Simulation summary

An In-site vacancy next to interstitial H in CuAu-I ordered In$_{0.5}$Ga$_{0.5}$As [P$\bar{4}$m2] (ordered model with indium and gallium on alternate (001) planes (actual alloy mostly disordered), defect charge -2) was studied in r²SCAN (remark: such values missed their lab check; one k-point can split like atoms by about 0.3 eV), where its As 3d E$_B$(defective) − E$_B$(pristine) in the initial-state picture for an atom 2.1 Å from the defect centre equals -0.17 eV, its As 3d E$_B$(defective) − E$_B$(pristine) in the initial-state picture for an atom 2.4 Å from the defect centre equals -0.91 eV and its initial-state As 3d core-level binding-energy shift relative to the perfect crystal, averaged over 2 atoms 2.6 Å from the defect center equals -0.90 eV. B replacing Ga next to a Ga-site vacancy in cubic GaAs (q = -3) was studied in r²SCAN (remark: such values missed their lab check; one k-point can split like atoms by about 0.3 eV), where its As 3d E$_B$(defective) − E$_B$(pristine) in the initial-state picture for an atom 1.0 Å from the defect centre equals -1.22 eV, its arsenic 3d initial-state core-level shift (CLS) in binding energy with respect to the pristine crystal, for the one atom with the lower value among 2 inequivalent types 2.9 Å from the center of the defect equals -1.27 eV, its arsenic 3d initial-state chemical shift in binding energy, referenced to the perfect lattice and averaged over the 2 atoms in the higher-valued of 2 distinct sets lying 2.9 Å from the centre of the defect equals -0.42 eV, its As 3d E$_B$(defective) − E$_B$(pristine) in the initial-state picture for an atom 3.0 Å from the defect centre equals -1.32 eV, its arsenic 3d initial-state core-level shift (CLS) in binding energy with respect to the pristine crystal, for the one atom with the lower value among 2 inequivalent types 4.0 Å from the center of the defect equals -1.31 eV and its initial-state As 3d core-level binding energy shift relative to the pristine crystal for an atom 4.0 Å from the defect center (higher value of 2 inequivalent site types at that distance) equals -0.34 eV. An Al-site vacancy in zinc blende AlAs (q = -3) was studied in r²SCAN (remark: such values missed their lab check), where its initial-state As 3d core-level binding-energy shift relative to the perfect crystal, averaged over 4 atoms 2.2 Å from the defect center equals -1.71 eV.